Calculated properties

Q: What does LAK ΔSCF on r2SCAN geometries give for an O atom (bonded to 3 Hf at 1.99 to 2.12 Å; 3.0 Å from the defect's centre; 4.3 Å into the monoclinic HfO2(001) from the electrode's outer plane) at Al on Hf's site (2.8 Å into the monoclinic HfO2(001) from the electrode's outer plane) in a stack of m-HfO$_{2}$(001) between two Ti$_{3}$AlC(001) contacts (remark: atoms' shifts narrowly missed their lab check; one small model of the interface; the stack's own moments are left out)?
A: The defect-induced shift in the O 1s binding energy of the same atom is -0.65 eV.

Task: estimate the ωB97X-D3(BJ) result for the pre-reactive complex for the protonolysis reaction TaF$_{5}$ + HCl → TaClF$_{4}$ + HF in the gas phase (singlet state).
Answer: Ta–F distance (bond broken in the reaction) 1.89 Å, bond order (Mayer) of the Ta–F bond broken on going from reactants to products 0.99, H–Cl distance (bond broken in the reaction) 1.29 Å, bond order (Mayer) of the H–Cl bond broken on going from reactants to products 0.94, distance between the Ta and Cl atoms that become bonded in the reaction 2.79 Å and Mayer bond order of the new Ta–Cl bond made by the reaction 0.30

Task: estimate the r²SCAN result for a Zn atom (neighbours O at 1.90, 2.05, 2.24 and 2.30 Å; H at 1.66 Å; nearest metal In at 3.07 Å; 1.66 Å from the defect) at interstitial H (charge -1; as H on metal; nearest metals Zn at 1.7 Å, In at 1.9 Å, Zn at 3.0 Å, Ga at 3.3 Å and Ga at 3.5 Å) in low-density a-InGaZnO$_{4}$ (ρ = 5.53 g/cm³) (remark: not checked against measurements; a learned potential made the glass; usually not the lowest form at this charge; without the cell's charged background, about 0.2 eV higher per unit of positive charge; with the core hole its sign may differ).
Answer: ΔE$_{B}$(Zn 1s, initial state) with respect to the pristine-film Zn average 0.34 eV and initial-state contribution to the Zn 1s binding energy shift, referenced to the same atom with no defect present 0.12 eV

Task: estimate the r2SCAN+rVV10 result for O$_{3}$ on unpassivated RuAl(110) (coverage 1.00 per nm², reacted: split into 3 × O (on Al and Ru), 2 O-O bonds opened) (remark: this method missed its lab check).
Answer: energy change on reactive adsorption of the gas-phase molecule (negative if exothermic) -11.71 eV